First-principles data

According to HISS, interstitial H near the interface of SiO2 on the polar faces of GaN (3.4 Å into the amorphous SiO2 from interface 2, the N face, (000-1), of GaN against SiO2, bonded to 1 O at charge +1, bonded to 1 Ga at charge -1) (remark: one site in one model; shallow levels aren't counted; includes a wider rearrangement of the stack) has a lowest-energy charge state with the Fermi level at the GaN valence band edge of 1 e and a q (EF at GaN CBM) of -1 e. According to RPBE + harmonic transition-state theory on rescaled r2SCAN geometries and vibrations, Cl migration by the interstitial mechanism in Ni3Al (space group Pm-3m) (remark: not checked against measurements; run without spin, though r2SCAN would give the crystal moments; the small cell strains the interstitial, raising its energy; the small cell strains the saddle, raising its energy; most of the impurity would be trapped at vacancies, so a measured diffusivity would be lower) has a base-10 logarithm of the diffusivity D (m²/s) at 100 °C of -20.0, a base-10 logarithm of the diffusivity D (m²/s) at 400 °C of -14.1, a base-10 logarithm of the diffusivity D (m²/s) at 800 °C of -11.4, an Arrhenius activation energy Ea of diffusion at 400 °C of 0.97 eV and a log₁₀ of the diffusivity prefactor in m²/s at 400 °C of -6.8. At the r2SCAN+rVV10//rev-vdW-DF2 level, CH3CNCH2 adsorbed on Ni-terminated δ-Ni2Si(100) (axes b < a < c) (remark: the same calculation in rev-vdW-DF2 missed its lab check) shows a formation energy (gas-phase references: CH4, NH3, H2) of 3.51 eV. According to harmonic transition-state theory on rev-vdW-DF2, N loss from adsorbed HCN to give CH* and N* on β-Mo2N(001) with Mo/N termination (remark: this method missed its lab check on barriers) has a log10 of the rate constant of the forward reaction in s⁻¹ at 200 °C of -5.2, a log10 of the rate constant of the forward reaction in s⁻¹ at 300 °C of -2.0, a log10 of the rate constant of the forward reaction in s⁻¹ at 400 °C of 0.3, a log10 of the reverse rate constant in s⁻¹ at 300 °C, per site at unit coverages of -10.8 and a log10 of the reaction probability per gas-surface collision at 300 °C of 0.0. At the transition-state theory on HSE06-D3(BJ)//r2SCAN+rVV10 level, the reaction O-[C6H15Si]* + MoCl5 → O-MoCl4* + [C6H15Si]Cl at a full inhibitor layer of butyl(dimethylamino)dimethylsilane (bound by SiMe2(nBu)(NMe2) + H* → SiC6H15* + C2H7N; 2.7 per nm²), less one molecule per cell, on amorphous Al2O3 with 7.2 OH per nm² (1.11 nm² cell, gas at 10 Pa) (remark: not checked against measurements; from a constrained structure, not a true saddle; one patch of a glass that a learned potential made; the reference layer relaxed to a lower form; the slab has a lower form; the true top may be higher; with estimated vibrations) shows a log10 of the first-order rate constant for reaction of the adsorbed species, in s⁻¹, at 400 °C of 0.9. At the DFT (PBEsol) level, a 5-atom Pt cluster on CH3-terminated Si(111), with one CH3 per top-layer Si atom (lowest form found, unreacted with the surface) (remark: the same calculation in r2SCAN+rVV10 missed its lab check; a larger cell may hold a lower, longer shape; includes a reaction with the surface; rests on an intact structure that is metastable against reacting with the surface; a cluster changed between flat and heaped in this method; the flat form may be barely stable, or a saddle) shows a per-atom dissociation energy of the supported cluster into isolated adatoms of -0.76 eV and an energy to remove one atom from the cluster as an isolated adatom of -0.14 eV. According to RPBE//rev-vdW-DF2, the reaction Al(CH3)2* → Al(CH3)* + CH3* on Al-terminated θ-CuAl2(001) (remark: this method puts whole depositions too far uphill) has a ΔrE for separately adsorbed species of -0.34 eV. At the PBE0-D3(BJ)//ωB97X-D3(BJ) level, gas-phase negative ion formation via e⁻ + SbCl2I → SbCl2 + I⁻ (remark: not checked against measurements) shows a thermodynamic threshold energy at 0 K of -0.77 eV. At the HSE06 ΔSCF on r2SCAN geometries level, a Ga atom (neighbours O at 1.80, 1.84 and 1.91 Å; H at 1.59 Å; nearest metal Ga at 3.02 Å; 1.59 Å from the defect) at an O vacancy holding one H (charge -1; as H on metal; the missing O was bonded to 2 Ga and 2 Zn; nearest metals Zn at 1.3 Å, Zn at 1.6 Å, Ga at 2.3 Å, In at 2.8 Å and Ga at 3.2 Å) in amorphous InGaZnO4 cooled from the melt at 3 K/ps (remark: not checked against measurements; a learned potential made the glass; it may ionize in a larger cell; metals trap two of the electrons, and in HSE06 such forms are almost never as stable as charge +1; without the cell's charged background, about 0.2 eV higher per unit of positive charge) shows a gallium 2p core-level binding energy minus its mean value in the film without defects of -0.36 eV. At the RPBE//rev-vdW-DF2 level, the elementary step C2H2_ad → 2 CH_ad on Rh(111) with a Zn precoverage of 15.9 × 10¹⁴ atoms/cm² (1.01 nm² cell) (remark: not checked against measurements) shows a ΔrE for separately adsorbed species of 2.06 eV. According to transition-state theory on ωB97M-V//r2SCAN+rVV10, HfCl4 adsorbed on a full inhibitor layer of CF3COOH (bound by CF3COOH + NH2* → C2O2F3* + NH3; 3.4 per nm²), less one molecule per cell, on NH2/NH-terminated amorphous Si3N4 (4.3 NH2/nm², 4.3 NH/nm²) (1.16 nm² cell, gas at 10 Pa) (remark: not checked against measurements; one patch of a glass that a learned potential made; the slab has a lower form; with estimated vibrations) has a log10 of the equilibrium fractional coverage by the intact molecule at 250 °C, ignoring reactions of -2.5. According to HSE06 on r2SCAN geometries, an O atom (bonded to 2 In and 2 Zn; 3.24 Å from the defect) at an O vacancy holding one H (charge -1; as H on metal; the missing O was bonded to 4 Zn; nearest metals Zn at 1.9 Å, Zn at 2.1 Å, Zn at 2.1 Å, Zn at 2.8 Å and Zn at 3.0 Å) in amorphous In-Ga-Zn oxide (In:Ga:Zn = 1:1:4) (remark: such values missed their lab check; a learned potential made the glass; it may ionize in a larger cell; metals trap two of the electrons, and in HSE06 such forms are almost never as stable as charge +1) has a nuclear quadrupole coupling constant C_Q of ¹⁷O of -3.17 MHz.